First-principles data

AlB2-type BaGa2 by PBEsol -> bulk resistivity at room temperature 123.8 μΩ·cm
AlIr2Sn2 (space group P-3m1) by PBEsol -> bulk resistivity at room temperature 13.7 μΩ·cm
Sc2NS (space group P63/mmc) by PBEsol -> bulk resistivity at room temperature 21.3 μΩ·cm
CaPdAuZn (space group R3m), constrained to the CaPdCuZn lattice by PBEsol -> bulk resistivity at room temperature 12.3 μΩ·cm
GaP2 (space group Pa-3), constrained to the SiP2 lattice by r2SCAN -> bulk resistivity at room temperature 15.4 μΩ·cm
BaLaAg2Sb2 (space group P-3m1) by r2SCAN -> bulk resistivity at room temperature 122.8 μΩ·cm
V4C3 (space group R-3m) by r2SCAN -> bulk resistivity at room temperature 33.5 μΩ·cm
SrIn2 (space group P4/nmm) by r2SCAN -> bulk resistivity at room temperature 27.7 μΩ·cm
ZrW2Mo2C5 (space group P3m1) by r2SCAN -> bulk resistivity at room temperature 32.0 μΩ·cm
SrRuRhSi2 (space group I-4m2) by r2SCAN -> bulk resistivity at room temperature 22.1 μΩ·cm
Y4AgAl3 (space group Pmmm) by PBEsol -> bulk resistivity at room temperature 61.0 μΩ·cm
MgZr2Al (space group I4/mmm) by r2SCAN -> bulk resistivity at room temperature 40.8 μΩ·cm